In3Te4 [R-3m], Se on the Te site (Se_Te) (3-fold site), 1 in 16; r²SCAN+D3(BJ); substitution energy: -0.37 eV
B11 TiAg [P4/nmm], (1 0 0) facet, 10.1 Å film; DFT-LDA; calculated band gap: 0.00 eV
ZrSSe [P-3m1], two-dimensional structure, 3 layers; rSCAN (remark: doubtful); ionization energy: 6.17 eV
PtTe [R-3m], two-dimensional structure, 4 layers; rev-vdW-DF2; density of states within about 0.2 eV of the Fermi level: 0.502 states/eV per atom
ordered K2Se0.5S0.5 [P4/mmm]; DFT (r2SCAN); bulk modulus: 19 GPa
CrWB2 [Amm2], (0 1 0) facet, 6.1 Å film; rVV10 (remark: doubtful); density of states within about 0.2 eV of the Fermi level: 0.713 states/eV per atom
Zr3Mo3Si2 [R32], Zn on the Si site (Zn_Si), under -2% of biaxial strain in the (0001) plane ({111} on the underlying cubic axes), 25% Zn; DFT (PBE); density of states within about 0.4 eV of the Fermi level: 0.968 states/eV per atom
TiMo [Cmmm], (0 1 0) facet, 9.2 Å film; DFT-LDA (remark: doubtful: it includes the strain energy of another functional's geometry); surface energy: 2.46 J/m2